monoclinic B3AlNAsP2 [Pm, #6]; HSE06; formation energy per atom: -0.38 eV/atom
rhombohedral sodium scandium sulfide (NaScS2) [R-3m, #166]; r2SCAN+rVV10; formation energy per atom: -2.10 eV/atom
monoclinic AsSb4P [Cm, #8]; r2SCAN-L (remark: doubtful: it includes the strain energy of another functional's geometry); formation energy per atom: 0.05 eV/atom
tetragonal CoGa2 intermetallic [P4/mmm, #123]; LDA (remark: doubtful: it includes the strain energy of another functional's geometry); formation energy per atom: -0.31 eV/atom
orthorhombic Mg2NiS2O2 [Cmmm, #65]; TPSS (remark: doubtful: it includes the strain energy of another functional's geometry); formation energy per atom: -1.28 eV/atom
tetragonal barium copper bismuth arsenide (BaCuBiAs) [P4/nmm, #129]; LDA (remark: doubtful: it includes the strain energy of another functional's geometry); formation energy per atom: -0.58 eV/atom
SnSe3 [P21/m]; PBEsol; formation energy per atom: -0.17 eV/atom
tetragonal palladium telluride (Pd4Te) [P-421c, #114]; vdW-DF2 (remark: doubtful: it includes the strain energy of another functional's geometry); formation energy per atom: 0.04 eV/atom
rhombohedral Au2SbTe [R-3m, #166]; PBEsol; formation energy per atom: -0.05 eV/atom
orthorhombic titanium iron ruthenium silicide (Ti3Fe2Ru4Si3) [Imm2, #44]; SevenNet-l3i5 (machine-learned potential); formation energy per atom: -0.80 eV/atom
monoclinic antimony oxysulfide (Sb2OS2) [C2/m, #12]; SevenNet-0 (machine-learned potential); formation energy per atom: -0.62 eV/atom
Ti3Ir2Pd [P4/mmm]; HSE06 (remark: doubtful: it includes the strain energy of another functional's geometry); formation energy per atom: -0.87 eV/atom
Li2TlAsSe2S2 [Fmm2]; HSE06; formation energy per atom: -0.69 eV/atom
orthorhombic Sc3Se2S [Immm, #71]; WC (remark: doubtful: it includes the strain energy of another functional's geometry); formation energy per atom: -1.80 eV/atom
Ta2TiNb3Mo10 [Amm2]; r2SCAN+SOC (remark: doubtful: it includes the strain energy of another functional's geometry); formation energy per atom: -0.13 eV/atom
monoclinic platinum niobium telluride (PtNb2Te6) [C2/m, #12]; rVV10; formation energy per atom: -0.33 eV/atom